| Formula | Symmetry | System | Functional | Site-averaged isomer shift δIS (rel. to Ir metal) [mm/s] |
|---|---|---|---|---|
| CoIr3 | I4/mmm | 193Ir nuclear gamma resonance (NGR) spectrum | r2SCAN | 0.34 |
| SrIr2SnSb | P4/nmm | 193Ir nuclear gamma resonance (NGR) spectrum | r2SCAN | -0.51 |
| Ba2Ir3AuSn4 | P-4m2 | 193Ir Mössbauer spectrum | r2SCAN | 0.01 |
| ScNbIr2Sb2 | Pmn2_1 | 193Ir nuclear gamma resonance (NGR) spectrum | r2SCAN | 0.40 |
| La2Ir4As3P | P-4m2 | 193Ir nuclear gamma resonance (NGR) spectrum | r2SCAN | -0.47 |
| RuIrPd | P3m1 | 193Ir nuclear gamma resonance (NGR) spectrum | r2SCAN | 0.41 |
| Fe3Rh2Ir3 | Pmmm | 193Ir nuclear gamma resonance (NGR) spectrum | r2SCAN | 0.59 |
| Y3Mg7Ir4 | C2/m | 193Ir Mössbauer spectrum | r2SCAN | 1.78 |
| VRhIr6 | P4/mmm | 193Ir nuclear gamma resonance (NGR) spectrum | r2SCAN | 0.50 |
| Y2TaIr4Ge3 | P-4m2 | 193Ir Mössbauer spectrum | r2SCAN | 0.41 |
| Y2Ir5B2 | R-3m | 193Ir nuclear gamma resonance (NGR) spectrum | r2SCAN | 0.34 |
| Sr2Ir4SnGe3 | P-4m2 | 193Ir Mössbauer spectrum | r2SCAN | 0.05 |